Calculated properties

HSE06 gives La5Nb2O12 in C2/m a theoretical band gap of 1.9 eV.
r2SCAN gives Ti8B16H in P3m1 a volume of 8 Å³/atom.